Computed values

Co in P6_3/mmc, #194, cleavage through a sheet of Li on Co sites in the (0001) plane, 4.78 Li per nm² or 1 per 4 primitive cells of the plane, neutral cell, cut between atomic planes 1.98 Å apart | r2SCAN+rVV10 on rescaled PBEsol geometries (remark: not checked against measurements) | change in the rigid work of separation per Li atom (from the pure crystal's): -0.52 eV | peak traction (in rigid separation, estimated at PBEsol's peak opening): 32.9 GPa | relative change in the peak traction (from the pure crystal's, estimated at PBEsol's peak opening): -10.8 %